DFT results

Task: estimate the r²SCAN result for PtNbTi2 (Fm-3m).
Answer: mean atomic volume 16 A^3/atom